Calculated properties

DFT-r2SCAN predicts that Ba₂Ag₂SeSF₂ (P4mm, #99) has a refractive index for light polarized perpendicular to the c axis of 2.290 and a nc of 2.039. r²SCAN and r²SCAN+rVV10 gives Sr2SnS4 (Ama2) a na of 2.189, an index of refraction for b-polarized light of 2.159 and a nc of 2.236. r²SCAN and r²SCAN+rVV10 predicts that W₃Te₂Se₄ (P6̄m2, #187) has a refractive index for light polarized perpendicular to the c axis of 3.951 and a nc of 2.450. DFT-r2SCAN gives Y₂Bi₂O₇ (Cm, #8) an index of refraction for b-polarized light of 2.187, a refractive index for light polarized at θ = 27° from z and φ = 0° from x of 2.255 and a refractive index for light polarized at θ = 63° from z and φ = 180° from x of 2.320. DFT-r2SCAN gives IrNb₃(PO₄)₆ (R3, #146) a refractive index for light polarized perpendicular to the c axis of 1.976 and a nc of 1.943. DFT-r2SCAN gives ZnInAlTe₂Se₂ (P1, #1) a refractive index for light polarized at θ = 70° from z and φ = 170° from x of 2.676, a refractive index for light polarized at θ = 49° from z and φ = 62° from x of 2.690 and a refractive index for light polarized at θ = 47° from z and φ = −81° from x of 2.746. DFT-r2SCAN gives BaZn₃(CO₃)₄ (R32, #155) a refractive index for light polarized perpendicular to the c axis of 1.809 and a nc of 1.621. DFT-r2SCAN gives Ba₄LaTiNb₃O₁₅ (P3m1, #156) a refractive index for light polarized perpendicular to the c axis of 2.262 and a nc of 2.116. DFT-r2SCAN gives high-temperature BaGeO₃ a na of 1.756, an index of refraction for b-polarized light of 1.755 and a nc of 1.748. When BaGeO3 (hexagonal) is measured, the refractive index is 1.678 (at 589 nm, least principal value) and the refractive index is 1.726 (at 589 nm, greatest principal value). r²SCAN and r²SCAN+rVV10 predicts that SrZnSnSe₄ (Ama2, #40) has a na of 2.329, an index of refraction for b-polarized light of 2.440 and a nc of 2.646. DFT-r2SCAN predicts that ordered Mg₀.₅Zn₀.₅Te (Cm, #8) has a refractive index for light polarized at θ = 10° from z and φ = 180° from x of 2.464, an index of refraction for b-polarized light of 2.499 and a refractive index for light polarized at θ = 80° from z and φ = 0° from x of 2.517. DFT-r2SCAN predicts that Sc₃InS₆ (R3, #146) has a refractive index for light polarized perpendicular to the c axis of 2.746 and a nc of 2.757.